formula; symmetry; theory; electron density of states mass [m_e]; effective density of conduction states at 300 K [per cm³]; distance to the next conduction band [eV]; hole mass [m_e]; hole density of states mass [m_e]; effective density of valence states at 300 K [per cm³]
monoclinic CsI2O6Rb; Pm; r²SCAN; 0.66; 1.3e+19; 0.33; 0.97; 0.94; 2.3e+19
TlCuF2; P21/m; r2SCAN+rVV10; 1.8; 6.1e+19; 0.52; 5.0; 14; 1.3e+21